Crystal; Case; Functional; Remark; log10 of the high-pressure-limit rate constant (cm³ molecule⁻¹ s⁻¹) at 100 °C; log10 of the high-pressure-limit rate constant (cm³ molecule⁻¹ s⁻¹) at 200 °C; log10 of the high-pressure-limit rate constant (cm³ molecule⁻¹ s⁻¹) at 300 °C; log10 of the high-pressure-limit rate constant (cm³ molecule⁻¹ s⁻¹) at 400 °C
the gas-phase abstraction Ru(chd)(CO)3 + H → Ru(cyclo[CH2CHCHCHCHCH])(CO)3 + H2; chd: 1,3-cyclohexadiene; transition-state theory with Eckart tunneling on PBE0-D3(BJ)//ωB97X-D3(BJ); not checked against measurements; -10.9; -10.8; -10.7; -10.6